Simulation summary

AsTa (P63/mmc)
functional: PBE
remark: doubtful
average band velocity magnitude at EF: 3.907 10⁵ m/s